DFT results

Formula & Symmetry & System & Method & Remark & Bulk elastic modulus [GPa] \\
\hline
FeSbO$_{4}$ & I4$_{1}$md, No. 109 & - & PET-OMat-S (machine-learned potential) & - & 175 \\
TiZrNiSi$_{3}$ & Amm2, No. 38 & - & MACE-MPA-0 (machine-learned potential) & - & 138 \\
MgLi2SiS4 & I-42m & - & MACE-MPA-0 (machine-learned potential) & - & 42 \\
MnFeCo$_{3}$Ni$_{3}$ & Cccm, No. 66 & - & PBEsol & - & 189 \\
Al$_{4}$B$_{3}$Sb$_{7}$ & Imm2, No. 44 & - & PBEsol & - & 68 \\
SmMn$_{2}$Ga$_{2}$ & I4/mmm, No. 139 & - & SevenNet-0 (machine-learned potential) & not the ground state & 78 \\
Ba4Cu2Au & P1 & P1 order & SevenNet-l3i5 (machine-learned potential) & - & 13 \\
Ir$_{3}$Ni$_{2}$Cu & P3m1, No. 156 & - & PET-OMat-S (machine-learned potential) & - & 241 \\